{"formula": "non-crystalline In-Zn oxide of metal composition In:Zn = 5:1", "case": "O atom (bonded to 3 In at 2.07 to 2.20 Å), quenched, defect-free, sample ID 6", "xc": "HSE06 on r2SCAN geometries", "remark": "such values missed their lab check; a learned potential made the glass", "C_Q(¹⁷O) [MHz]": 2.40}
{"formula": "amorphous-phase InGaZnO4", "case": "O atom (bonded to 1 Ga and 2 Zn; 2.55 Å from the defect) at an O vacancy holding one H (charge -1; as H on metal; the missing O was bonded to 2 In, 1 Ga and 1 Zn; nearest metals In at 1.8 Å, Zn at 1.9 Å, Ga at 2.3 Å, In at 2.6 Å and Zn at 3.0 Å)", "xc": "LAK on r2SCAN geometries", "remark": "such values missed their lab check; a learned potential made the glass; it may ionize in a larger cell; metals trap two of the electrons, and in HSE06 such forms are almost never as stable as charge +1", "C_Q(¹⁷O) [MHz]": 5.03}
{"formula": "non-crystalline In-Zn oxide of metal composition In:Zn = 1:5", "case": "O atom (bonded to 4 Zn at 1.94 to 2.00 Å), quenched, defect-free, sample ID 6", "xc": "r2SCAN", "remark": "such values missed their lab check; a learned potential made the glass", "C_Q(¹⁷O) [MHz]": 1.49, "electric field gradient asymmetry parameter": 0.80}
{"formula": "non-crystalline In-Zn oxide of metal composition In:Zn = 1:2", "case": "O atom (bonded to 1 In and 3 Zn; 2.73 Å from the defect) at an O vacancy (charge 0; the missing O was bonded to 1 In and 3 Zn; nearest metals Zn at 1.6 Å, In at 1.6 Å, Zn at 2.2 Å, Zn at 2.8 Å and In at 3.3 Å)", "xc": "LAK on r2SCAN geometries", "remark": "such values missed their lab check; a learned potential made the glass; it may ionize in a larger cell", "C_Q(¹⁷O) [MHz]": -3.35}
{"formula": "non-crystalline In-Ga oxide of metal composition In:Ga = 2:1", "case": "O atom (bonded to 3 In and 1 Ga at 1.90 to 2.32 Å), quenched, defect-free, sample ID 3", "xc": "HSE06 on r2SCAN geometries", "remark": "such values missed their lab check; a learned potential made the glass; the sign means little, as η is near 1", "C_Q(¹⁷O) [MHz]": -1.95}
{"formula": "amorphous 2:3:1 indium-gallium-zinc oxide", "case": "O atom (bonded to 1 In and 2 Ga; 3.78 Å from the defect) at interstitial H (charge -1; as H on metal; nearest metals Ga at 1.7 Å, In at 1.9 Å, Ga at 2.8 Å, Ga at 3.0 Å and Ga at 3.0 Å)", "xc": "r2SCAN", "remark": "such values missed their lab check; a learned potential made the glass; usually not the lowest form at this charge", "C_Q(¹⁷O) [MHz]": 4.78, "electric field gradient asymmetry parameter": 0.58}
{"formula": "amorphous In-Ga-Zn oxide (In:Ga:Zn = 1:4:1)", "case": "O atom (bonded to 4 Ga at 1.86 to 2.27 Å), defect-free, quenched sample 4", "xc": "HSE06 on r2SCAN geometries", "remark": "such values missed their lab check; a learned potential made the glass", "C_Q(¹⁷O) [MHz]": -3.60}
{"formula": "non-crystalline Ga-Zn oxide of metal composition Ga:Zn = 1:1", "case": "O atom (of a hydroxyl; neighbours Ga at 1.88 Å (which has 4 O), Zn at 2.00 Å (5 O); H at 0.966 Å; 0.97 Å from the defect) at interstitial H (charge +1; as a hydroxyl; nearest metals Ga at 2.4 Å, Zn at 2.4 Å, Ga at 3.0 Å, Zn at 3.1 Å and Zn at 3.5 Å)", "xc": "HSE06 on r2SCAN geometries", "remark": "such values missed their lab check; a learned potential made the glass; the sign means little, as η is near 1", "C_Q(¹⁷O) [MHz]": -6.74, "electric field gradient asymmetry parameter": 0.94}